{"compound": "Li2MgSiS4", "space_group": "I-42m", "method": "r²SCAN", "average electron effective mass [m_e]": 0.55}
{"compound": "Sc2Si4O11", "space_group": "P-1", "method": "SCAN", "average electron effective mass [m_e]": 1.53}
{"compound": "hexagonal WO3", "space_group": "P6/mmm", "measured": "WO3 (P21/c): electron mass 0.9 m_e (298 K, approximate value)", "method": "SOGGA", "average electron effective mass [m_e]": 0.24}
{"compound": "HgCd2S2Se", "space_group": "Imm2", "method": "GGA-PBEsol", "remark": "doubtful: the gap is so narrow that the bands may be inverted", "average electron effective mass [m_e]": 0.03}
{"compound": "Mg2Zn4Se5Te", "space_group": "Cm", "system": "+2% biaxial strain in the (100) plane", "method": "r²SCAN", "average electron effective mass [m_e]": 0.15}
{"compound": "ordered Ba0.5Sr0.25Ca0.25Se0.75S0.25", "space_group": "P1", "method": "r²SCAN", "average electron effective mass [m_e]": 0.42}
{"compound": "Cd3Zn2Te4Se", "space_group": "Cm", "system": "at 6 GPa", "method": "GGA-PBEsol", "average electron effective mass [m_e]": 0.08}
{"compound": "RhC6N6H3", "space_group": "P-31m", "method": "revTPSS", "remark": "doubtful", "average electron effective mass [m_e]": 2.18}
{"compound": "ScCuBe2Te4", "space_group": "Aem2", "method": "GGA-PBEsol", "average electron effective mass [m_e]": 1.02}
{"compound": "Ga4AlBP4Sb2", "space_group": "Cm", "method": "r²SCAN", "average electron effective mass [m_e]": 0.28}
{"compound": "IrLiS2", "space_group": "P-3m1", "method": "TM", "average electron effective mass [m_e]": 0.56}
{"compound": "Zn2Cd3MgS6", "space_group": "P3m1", "method": "r²SCAN", "average electron effective mass [m_e]": 0.20}
{"compound": "Ca2Sr2Sb2Se", "space_group": "I4/mmm", "system": "lattice fixed to that of Sr2Ca2Sb2S", "method": "HSE", "average electron effective mass [m_e]": 0.27}
{"compound": "LaScSe3", "space_group": "P21/m", "method": "DFT-LDA", "average electron effective mass [m_e]": 0.78}
{"compound": "Te2AsPCl2", "space_group": "Cm", "method": "PBEsol+D3(BJ)", "average electron effective mass [m_e]": 0.28}
{"compound": "tetragonal TiCaO3", "system": "-0.75% [110] uniaxial strain", "method": "r2SCAN+D3(BJ)", "remark": "doubtful", "average electron effective mass [m_e]": 0.84}